Computed values

* Pd4PtAg3 (C2/m): r2SCAN meta-GGA imaginary dielectric function ε2 (interband only) at 3 eV 9.7, imaginary dielectric function ε2 (interband only) at 5 eV 5.0
* Fr₂WF₆ (No. 139): r2SCAN+U μ_W 0.92 μB
* La₁₂Mn₅C₁₅ (No. 189): r2SCAN meta-GGA logarithmic volume derivative of the magnetic moment 2.37, hydrostatic bulk modulus 96.5 GPa
* YNi₄Ga₈ (No. 139): r2SCAN meta-GGA ΔHf -0.44 eV atom⁻¹
* MgCdPo2 (R3m): r2SCAN+rVV10 energy spacing of the two uppermost valence bands 0.00 eV
* Nb₃WMo (No. 12): r2SCAN meta-GGA plasma energy 6.38 eV, r.m.s. Fermi speed 6.23 ×10⁵ m/s, resistivity–mean free path product (ρλ) 8.14 ×10⁻¹⁶ Ω m², minimum unscreened plasma frequency 6.10 eV, maximum Drude plasma frequency 6.85 eV, resistivity–mean free path product along the best axis 7.24 ×10⁻¹⁶ Ω m²
* Cs₂NaFe(CN)₆ (No. 14): r2SCAN meta-GGA Cs 5p electron count per atom (filled states) 6.0, centroid of the occupied Cs 5p PDOS (E_VBM = 0) -6.95 eV, Fe 3d electron count per atom (filled states) 6.6, centroid of the occupied Fe 3d PDOS (E_VBM = 0) -2.22 eV, C 2p electron count per atom (filled states) 2.5, centroid of the occupied C 2p PDOS (E_VBM = 0) -3.43 eV
* La₂Pd₆Ge₃ (No. 189): r2SCAN meta-GGA ΔHf -0.79 eV atom⁻¹
* Na₄EuSi₂Se₆ (No. 5): HSE06 hybrid DFT calculated bandgap energy 2.61 eV
* CuAs₂O₆ (No. 12): r2SCAN meta-GGA hole effective mass at 42° from the c axis 0.94 m₀, effective hole mass along a direction tilted 42° from the normal to the b–c plane 12 m₀, hole effective mass along the b axis 21 m₀
* InSb3 (Amm2): r2SCAN+rVV10 resistivity–mean free path product along the worst axis 53.1 ×10⁻¹⁶ Ω m²
* K2UPuN4 (P2/m): r2SCAN meta-GGA nearest-neighbour U–N distance 2.17 Å, nearest-neighbour Pu–N distance 2.33 Å, nearest-neighbour K–N distance 2.89 Å
* CaScZn₄ (No. 216): r2SCAN meta-GGA ΔHf -0.30 eV atom⁻¹
* TaS₂BrCl (No. 2): r2SCAN+rVV10 electron effective mass at 13° from the b axis 0.81 m₀, effective mass mn* for electrons 21° away from [101̄] 4.2 m₀, effective mass mn* for electrons 18° away from [11̄1] 4.7 m₀
* Hf₂NiSb (No. 11): r2SCAN meta-GGA C11 231 GPa, C12 78.0 GPa, C13 97.5 GPa, C22 220 GPa, C23 115 GPa, C33 195 GPa
* Na₃ThI₇ (No. 8): r2SCAN+rVV10 calculated bandgap energy 3.03 eV